First-principles data

NaLiBeS2 in Ima2 was studied in DFT (PBEsol) (remark: doubtful: the cell and its end members may not have kept one structure), where its energy of mixing ΔE_mix (reference states: Na2BeS2 and Li2BeS2, both in space group Ibam) equals 25.30 meV atom⁻¹.